Calculated properties

1. amorphous SiO2 with 4.1 F per nm², ligand transfer F* + GeCl4 → Cl* + GeFCl3, which hands Cl to a top Si atom (originally bonded to 3 O and 1 F), 1.45 nm² cell: transition-state theory on ωB97M-V//r2SCAN+rVV10 (remark: r2SCAN+rVV10 missed its lab check on barriers; one patch of a glass that a learned potential made; the surface is metastable, as it has a lower form) log10 of the rate per empty site in s⁻¹ for gas-phase reactant at 1 Torr crossing the barrier at 150 °C -18.4, log10 of the rate per empty site in s⁻¹ for gas-phase reactant at 1 Torr crossing the barrier at 250 °C -14.7, log10 of the rate per empty site in s⁻¹ for gas-phase reactant at 1 Torr crossing the barrier at 350 °C -12.2, log10 of the kinetic constant in s⁻¹ for the adsorbed molecule passing over the barrier at 150 °C -13.4, log10 of the kinetic constant in s⁻¹ for the adsorbed molecule passing over the barrier at 250 °C -8.6, log10 of the kinetic constant in s⁻¹ for the adsorbed molecule passing over the barrier at 350 °C -5.3
2. Ge(100)-(2×1), with one Br on each dimer atom, etch step (*Ge)2(*GeBr)GeBr + HF(g) → (*Ge)2GeBrF + *GeHBr (HF breaking the Ge-Ge dimer bond), 1.28 nm² cell: transition-state theory on HSE06-D3(BJ)//r2SCAN+rVV10 (remark: r2SCAN+rVV10 missed its lab check on barriers) log10 reaction rate (s⁻¹ per free site, from gas, 1 Torr, 25 °C) -25.1, log10 reaction rate (s⁻¹ per free site, from gas, 1 Torr, 250 °C) -13.1, log10 reaction rate (s⁻¹ per free site, from gas, 1 Torr, 600 °C) -6.6, log base 10 of the per-second reaction rate constant of the adsorbed species at 25 °C -17.9
3. Si(100)-(2×1), with one F on each dimer atom, etch step (*Si)2SiF2 + Br2(g) → (*Si)SiBrF2 + *SiBr (Br2 breaking the Si-Si back bond; once the site has reacted with 1 F2), 1.18 nm² cell: transition-state theory on HSE06-D3(BJ)//r2SCAN+rVV10 (remark: r2SCAN+rVV10 missed its lab check on barriers; a lower path may exist) log10 reaction rate (s⁻¹ per free site, from gas, 1 Torr, 25 °C) -8.5, log10 reaction rate (s⁻¹ per free site, from gas, 1 Torr, 250 °C) -4.0, log10 reaction rate (s⁻¹ per free site, from gas, 1 Torr, 600 °C) -1.5, log base 10 of the per-second reaction rate constant of the adsorbed species at 25 °C -2.2, log base 10 of the per-second reaction rate constant of the adsorbed species at 250 °C 3.9, log base 10 of the per-second reaction rate constant of the adsorbed species at 600 °C 7.2
4. amorphous Si3N4 with 4.3 F and 4.3 NH per nm², etch step (*N)2SiF2 + ClF3(g) → (*N)SiF3 + *N(ClF2) (ClF3 breaking the Si-N back bond; once the site has reacted with 1 HF), at the Si that starts bonded to F at 1.58, F at 1.58, N at 1.72 and N at 1.74 Å, whose 1.72 Å bond breaks, 1.16 nm² cell: transition-state theory on HSE06-D3(BJ)//r2SCAN+rVV10 (remark: r2SCAN+rVV10 missed its lab check on barriers; a lower path may exist; its edge-sharing tetrahedra may be unusually reactive; its electronic state is in doubt; one patch of a glass that a learned potential made; one site of one small amorphous model; the surface is metastable, as it has a lower form) log10 reaction rate (s⁻¹ per free site, from gas, 1 Torr, 25 °C) -14.8, log10 reaction rate (s⁻¹ per free site, from gas, 1 Torr, 250 °C) -7.4, log10 reaction rate (s⁻¹ per free site, from gas, 1 Torr, 600 °C) -3.2, log base 10 of the per-second reaction rate constant of the adsorbed species at 25 °C -9.4, log base 10 of the per-second reaction rate constant of the adsorbed species at 250 °C 0.5, log base 10 of the per-second reaction rate constant of the adsorbed species at 600 °C 5.8